Simulation summary

crystal	space group	system	functional	remark	result
ScF3(100) at its fivefold site	-	reaction Sc* + 3 F* + 3 Hacac(g) → Sc vacancy + Sc(acac)3(g) + 3 HF(g) at a top Sc atom (originally bonded to 5 F), simulation cell with a 1.62 nm² cross-section parallel to the surface	ωB97M-V//r²SCAN+rVV10	r2SCAN+rVV10 missed its lab check on which materials etch; the vacancy's form may be peculiar to r2SCAN+rVV10	overall reaction energy per atom removed 3.94 eV
interstitial O in amorphous In-Zn oxide (In:Zn = 1:5)	-	at a site where it rests at charge 0 as a peroxide ion, with O bonded to In at 2.16 Å, In at 2.21 Å, and O bonded to Zn at 1.97 Å, Zn at 2.00 Å	DD-PBE0	a learned potential made the glass; not checked against measurements, and a related check on crystals missed; one site in one model	transition level below conduction band (0/-2) 1.08 eV; transition level above valence band (0/-2) 1.61 eV
clean Cu(111) surface	-	reaction [C5H7O2]* + Zr(NMe2)4 → NMe2* + [C5H7O2]Zr(NMe2)3* (Zr(NMe2)4 = tetrakis(dimethylamido)zirconium) at a full inhibitor layer of acetylacetone (enol) (bound by Hacac → C5H7O2* + ½ H2; 2.7 per nm²), surface cell area 1.48 nm², p = 10 Pa	transition-state theory on optB88-vdW//r²SCAN+rVV10	not checked against measurements; a product has no bond to the surface, and might desorb; from a constrained structure, not a true saddle; the product can fall back, so it assumes a further step that takes 1 s; with estimated vibrations	log10 of the net rate per site in s⁻¹, ignoring competing reactions (150 °C) 0.1; log10 of the net rate per site in s⁻¹, ignoring competing reactions (250 °C) -1.1; log10 of the net rate per site in s⁻¹, ignoring competing reactions (350 °C) -2.4
ordered Hf0.5Zr0.5O2	#7	vacancy–aluminum complex (Va_{O}–Al_{Zr}), alloy with ordered site occupancies, energetically preferred defect structure taken separately for each charge	HSE	the supercell may bias an open shell's anisotropy; not checked against measurements	lowest principal value of the elastic dipole (positive if it expands the crystal) (charge 0) -17.3 eV; middle principal value of the elastic dipole (positive if it expands the crystal) (charge 0) -10.7 eV; highest principal value of the elastic dipole (positive if it expands the crystal) (charge 0) -1.4 eV
the transition state of the gas-phase reaction HfCl4 + SiF(OH)(OSiH3)2 → Hf(OSiF(OSiH3)2)Cl3 + HCl	-	singlet path; second reactant: a molecular model of a silanol beside a fluoride; surface modeled: silica	ωB97X-D3(BJ)	another of the model's groups binds in the highest saddle, which may lie too low	H-Cl distance (forming bond) 1.42 Å; H-Cl Mayer bond order (forming bond) 0.68
dissociative electron capture by gaseous CoHCl to give CoCl + H⁻	-	-	r²SCAN-D4//ωB97X-D3(BJ)	not checked against measurements	thermochemical threshold energy at 0 K 1.94 eV
Au_2 on clean monoclinic HfO2(-111)	-	most stable structure located, not reacted with the substrate	r²SCAN+rVV10	this method missed its lab check	binding energy per atom against isolated adatoms (positive if bound) 1.05 eV; energy to detach one atom as an isolated adatom 2.10 eV; energy per atom relative to the bulk metal 1.28 eV; binding energy per atom against free atoms (positive if bound) 2.54 eV
isolated N⁰–Y⁰ atom pair	-	lowest-energy electronic solution found, vs. two non-interacting atoms	scalar-relativistic Hartree-Fock	not checked against measurements	interaction energy (1 Å apart) 41.47 eV; interaction energy (1.1 Å apart) 24.02 eV; interaction energy (1.2 Å apart) 13.65 eV; interaction energy (1.3 Å apart) 7.514 eV; interaction energy (1.4 Å apart) 3.899 eV; interaction energy (1.5 Å apart) 1.808 eV
gaseous Si(OH)(OtBu)2	-	name: bis(tert-butoxo)(hydroxo)silicon	ωB97M-V//ωB97X-D3(BJ)	not checked against measurements	vertical ionization energy 7.13 eV; adiabatic ionization energy 5.59 eV; vertical electron affinity 0.43 eV; adiabatic electron affinity 1.44 eV; anion vertical detachment energy 2.26 eV
the intermediate in the aqueous cleavage of the Ge-Si bond of GeF3-SiH3 (a cluster model of SiGe) by water	-	3 further explicit waters, in pure water, associative path; at this point: adduct	B3LYP-D4/C-PCM	-	Ge-Si distance (bond to the leaving group) 2.396 Å; Ge-O distance (new bond) 2.088 Å; angle between the new bond and the bond to the leaving group 93 degrees
surface-bound Al(CH3CH(CH2)CH3)F2 on CoAl (110), Al/Co-terminated	-	-	rev-vdW-DF2	this method missed its lab check on binding energies	harmonic free energy of adsorption at 10 Pa (200 °C) -0.51 eV; harmonic free energy of adsorption at 10 Pa (300 °C) -0.22 eV; harmonic free energy of adsorption at 10 Pa (400 °C) 0.07 eV
non-crystalline In–Ga–Zn oxide with [In]:[Ga]:[Zn] = 3:1:2	-	O atom (bonded to 3 In at 2.03 to 2.14 Å), no defects, quench #6	r²SCAN	such values missed their lab check; a learned potential made the glass	quadrupole coupling C_Q of ¹⁷O 5.07 MHz; field-gradient asymmetry η 0.36
Yb-doped wurtzite AlN with Yb on 8.33% of cation sites	-	unstressed, one Al44Yb4N48 SQS, uniform polarity inversion across the flat-layer hexagonal state	r²SCAN	the same calculation in r2SCAN+rVV10 missed its lab check; real films switch at far lower fields	intrinsic coercive field from the path's steepest slope (forward) 29.1 MV/cm; intrinsic coercive field from the path's steepest slope (backward) 29.1 MV/cm
ClF3* on rutile TiO2(110) chlorinated with 2.6 on-top and 2.6 bridging Cl per nm²	-	molecularly adsorbed at 0.87 per nm²	r²SCAN+rVV10	at best metastable, as a reacted form is lower in r2SCAN+rVV10	shortest bond from adsorbate F to surface Ti 1.97 Å; largest change in Cl-F bond length on adsorption 0.301 Å
gas-phase reaction Mg(OiPr)2 + NH3 → Mg(NH2)(OiPr) + iPrOH	-	-	ωB97M-V//PBE0-D3(BJ)	not checked against measurements; the saddle lies below the separated products; the reactants first form a complex; the barrier from the reactants' complex may be much higher	activation enthalpy at 298 K (one step, from separated reactants) -36.4 kJ/mol; Gibbs energy of activation at 298 K and 1 bar (one step, from separated reactants) 10 kJ/mol; Gibbs energy of activation at 500 K and 1 bar (one step, from separated reactants) 42 kJ/mol; Gibbs energy of activation at 700 K and 1 bar (one step, from separated reactants) 73 kJ/mol
the reaction Rh(acac)(CO)2* → Rh(CO)2* + acac* on Rh(111) precovered with 5.7 NH per nm²	-	1.57 nm² cell, acac: acetylacetonate	r²SCAN+rVV10//rev-vdW-DF2	the same calculation in rev-vdW-DF2 missed its lab check on clean surfaces' barriers; DFT didn't follow the whole path; the slab's lower magnetic state isn't used	activation barrier from the adsorbed reactant 1.57 eV; energy of the transition state relative to the gas-phase reactant -1.38 eV; energy of the transition state less that on the clean surface, both relative to the gas 1.62 eV
aqueous equilibrium [Sc(H2O)7]³⁺ ⇌ [Sc(OH)(H2O)5]²⁺ + H2O + H⁺	-	-	ωB97M-V/SMD//B3LYP-D4 with no outer waters and a literature proton hydration energy	this method missed its lab check; the method's mean absolute error on like measurements is 4.1 log units	pKa at 25 °C -2.7; standard Gibbs energy of reaction at 25 °C -15.5 kJ/mol
amorphous InGaZnO4 of low density (5.53 g/cm³)	-	Zn atom (bonded to 4 O; 3.47 Å from the defect) at an O vacancy holding two H (charge +2; as one H on metal and a hydroxyl; the missing O was bonded to 2 In, 1 Ga and 1 Zn; nearest metals Ga at 1.7 Å, Zn at 2.0 Å, In at 2.6 Å, In at 2.9 Å and Ga at 3.1 Å)	HSE06 on r²SCAN geometries	such values missed their lab check; a learned potential made the glass; the sign means little, as η is near 1	quadrupole coupling C_Q of ⁶⁷Zn 22.4 MHz
F interstitial in amorphous In-Ga-Zn-O (In:Ga:Zn = 5:1:6)	-	fluoride site in the -1 state, F bound to 2 Zn (1.98, 2.02 Å), E_F at the CB edge, ref. ½F2	HSE06 (relaxed in HSE06)	a learned potential made the glass; not checked against measurements; one site in one model	formation energy (charge -1) -3.11 eV
gas-phase reaction Ir(hfac)(CO)2 → Ir(CF3)(CO)2 + CF3C(O)CHCO	-	hfac: hexafluoroacetylacetonate	RPBE//PBE0-D3(BJ)	the same calculation in ωB97M-V missed its lab check on main-group barriers; a bond opens before this saddle, over an unknown barrier	activation enthalpy at 298 K (one step) 228.2 kJ/mol
amorphous ternary oxide containing indium and zinc in a mole ratio of 1 to 3	-	O atom (bonded to 2 In and 2 Zn at 1.99 to 2.20 Å), no defects, quench #1	r²SCAN with semicore states	such values missed their lab check; a learned potential made the glass	quadrupole coupling C_Q of ¹⁷O 2.20 MHz
the aqueous cleavage of the Si-N bond of Si(NH2)3-N(CH3)2 (a cluster model of SiCN) by acid hydrolysis with H3O⁺	-	3 further explicit waters, etchant at 1 mol/L, associative path	r²SCAN-D4/SMD//B3LYP-D4	this method missed its lab check; probably overstates the barrier, as another protonated group would leave first; ωB97M-V's Si-N barriers are far below those from measured etch rates	Gibbs energy barrier at 25 °C (largest rise from the reactants or any minimum reached first) 37.2 kJ/mol; log10 of the Eyring rate per bond in s⁻¹ (25 °C, 1 mol/L of etchant) 6.3
one Hf atom on a free-standing pristine WSe2 monolayer with the trigonal prismatic 1H structure	-	-	HSE06+rVV10 on r²SCAN+rVV10 geometries	not checked against measurements; a trap on the path costs more to leave; the highest hop lies on one face, not in the crossing; assumes that the spin changes freely	barrier to pass through the sheet from where it lands 0.37 eV
hydrogenated amorphous silicon carbonitride (SiCN:H) with 39% H (modelled as Si36N22C28H54)	-	reaction Si-C + CH3OH → Si-OCH3 + H-C of one molecule with one Si-C bond, at one 1.87 Å bond picked as typical, with the attacked Si bonded to 1 N and 3 C, and the leaving C to 2 H and 2 Si at angles of 105°, 113° and 117° to the bond, in the product	r²SCAN+rVV10	the glass is a bond-switching model	distance from the attacked Si to the leaving C 3.38 Å; distance from the attacked Si to the molecule's O 1.65 Å; distance from the molecule's O to the transferred H 2.45 Å; distance from the leaving C to the transferred H 1.08 Å